Simulation summary

HSEsol predicts that P substituting for N in CaCo2B2N (I4/mmm) (1 in 5) has a mean density of states in a window of roughly ±0.4 eV centred on EF of 0.168 states/eV per atom, a spin polarisation of the electronic states near the Fermi level of -24.23 %, a total spin moment ms of the cell of 4.517 μB and a largest on-site spin moment of 1.478 μB.
HISS predicts that K2BaCd2Te4 (C2/m, No. 12) has a conduction-band effective mass of 0.23 m_0.
vdW-DF3-opt2 predicts that the (11-20) face of RhCoCu2Al6 (P3m1, No. 156) (8.1-Å-thick slab) (remark: doubtful: it includes the strain energy of another functional's geometry) has a specific surface energy of 1.7 J m-2.
r2SCAN predicts that a neutral Mn-on-Ge antisite in Mn6Ge2P (P-62m) (27-atom cell) has a mean density of states in a window of roughly ±0.4 eV centred on EF of 0.435 states/eV per atom, a spin polarisation of the electronic states near the Fermi level of -44.40 %, a total spin moment ms of the cell of 58.93 μB and a largest on-site spin moment of 3.878 μB.
optPBE-vdW predicts that a neutral N interstitial in ZrWN (P4/nmm) (24-atom cell, from the pure elements) (remark: doubtful: it includes the strain energy of another functional's geometry) has an energy of formation of -3.1 eV.
HSE06 predicts that HfTiSi2O8 (Immm) has a volume per atom of 10 Å³/atom.
r2SCAN gives a Mg(Tl) center in Tl2Pd3Se4 (Fmmm, No. 69) (1 of 8 replaced) a lattice parameter a of 6.196 Å, an average nearest-neighbor distance at the 15-coordinate dopant site of 3.495 Å and a change in average atomic volume of -0.327 %.
PBEsol gives an O(i)× center in Pd2Cu3 (C2/m, No. 12) (30-atom supercell, Cu-rich conditions) an energy of formation of 0.4 eV.